pseudomorphic Si0.5Ge0.5 on Si(001), Ge atom (bonded to 1 Si at 2.40 Å and 2 Ge at 2.44 to 2.59 Å; 2.1 Å from the defect's centre; 2.1 Å into the Si0.5Ge0.5 from the interface) at a Si vacancy (charge 0; 0.7 Å into the Si0.5Ge0.5 from the interface) in a stack | HSE06 ΔSCF (remark: atoms' shifts narrowly missed their lab check; one small model of the interface) | Ge 2p XPS chemical shift relative to the average binding energy inside defect-free Si0.5Ge0.5: -0.07 eV
GeO2 on (001) germanium, Ge atom (bonded to 3 O at 1.76 Å and 1 Ge at 2.42 Å; 0.3 Å into the amorphous GeO2 from the interface) in a stack | PBEsol ΔSCF on HSE06 geometries (remark: atoms' shifts narrowly missed their lab check; one small model of the interface; includes this model's interface dipole) | Ge 2p binding energy shift relative to the average inside the Ge layer: 1.16 eV | initial-state Ge 2p CLS (vs. Ge interior average): 0.09 eV | screening contribution to the Ge 2p binding energy shift relative to the average in the interior of the Ge layer: 1.07 eV